Computed values

formula & system & functional & remark & final-state component of the O 1s CLS (referenced to the substrate line) [eV] \\
\hline
hydroxylated wurtzite ZnO(0001) with a bridging OH density of 5.6 × 10¹⁴ cm⁻² & surface O atom (bonded to H and Zn, and to B of the adsorbate; donating an H bond to O; 0.6 Å above the adsorbate-free surface's top heavy atom) beside intact adsorbed BF3, 0.92 nm⁻² coverage & r2SCAN ΔSCF on r2SCAN+rVV10 geometries & its lab check passed, but had no case like this; the slab has an unscreened polarization field; a bond of the surface opens & 1.64 \\